{"compound": "Y3CuZn2", "space_group": "P-3m1", "method": "r2SCAN+SOC", "heat of formation [eV per atom]": -0.34}
{"compound": "CsNaAg2Te2", "space_group": "P-3m1", "method": "HSE06", "calculated bandgap energy [eV]": 1.35}
{"compound": "Ge2Sn5C", "space_group": "Pmm2", "method": "PBEsol", "heat of formation [eV per atom]": 0.39}
{"compound": "VNi2Si2", "space_group": "I4/mmm", "method": "r2SCAN+rVV10", "heat of formation [eV per atom]": -0.43}
{"compound": "OsSi4P4", "space_group": "P1", "system": "-3% uniaxial strain along [010]", "method": "PBEsol", "remark": "without LO-TO splitting", "highest optical phonon frequency at Γ [cm-1]": 533}
{"compound": "Na2Ga2SSe3", "space_group": "R3m", "method": "rVV10", "heat of formation [eV per atom]": -0.21}
{"compound": "1T-HfS2", "space_group": "P-3m1", "system": "applied [1-100]–[11-20] shear of +3.6%", "method": "PET-OMat-S+D3(BJ) (machine-learned potential)", "strain energy per atom [meV atom⁻¹]": 4.794, "shearing stress [GPa]": 2.004}
{"compound": "Ga2SiSe", "space_group": "I-42d", "method": "PBEsol", "remark": "without LO-TO splitting", "highest optical phonon frequency at Γ [cm-1]": 402}